Computed values

Ti8GeSi7 (P-1), (-111) surface | DFT (r2SCAN) | E_surf: 1.54 J/m²
Ca3Hf2O7 (Ccce) | r2SCAN+rVV10 | enthalpy of formation: -3.56 eV atom⁻¹
monoclinic ZrSrSi₂O₇ (P2₁/c) | PBE0 | enthalpy of formation: -3.23 eV atom⁻¹
rhombohedral ordered Mg₀.₇₅Hg₀.₂₅Te (R3m) | a fit to the RPA's screening (on r2SCAN's bands) | screening parameter μ: 1.09 Å⁻¹
rhombohedral TaScC₂ (R3̄m) | DFT (r2SCAN) | D_calc: 8.87 g cm⁻³ | E_coh: 7.63 eV atom⁻¹ | electronic DOS g(EF): 0.121 per eV per atom
tetragonal PdNiCuO₄ (P4₁22) | DFT (r2SCAN) | maximum atomic magnetic moment μ_max: 1.25 μB | μ_0M_s: 0.16 T | modulus of the electron spin polarization P(EF): 100 % | energy of the lowest non-ferromagnetic order relative to the ferromagnetic state: 11 meV per magnetic atom
monoclinic CeK₂O₃ (C2/m) | the study of doping limits (r2SCAN, against HSE06's band edges) | n-type doping limit below the conduction band minimum: -0.05 eV
(112̄6)-oriented rhombohedral SnGa₂CdO₆ surface (R3) | DFT (r2SCAN) | E_surf: 1.23 J/m²